Formula & Symmetry & Method & Result \\
\hline
Ni$_{3}$Cu$_{3}$In$_{2}$ & R-3m & PET-OMat-S (machine-learned potential) & lowest zone-center optical phonon frequency (negative if imaginary) 56.10 cm-1 \\
TaSi$_{2}$C$_{2}$Sn & Imm2 & GGA-PBEsol & volume per atom 14.5 Å^3/atom \\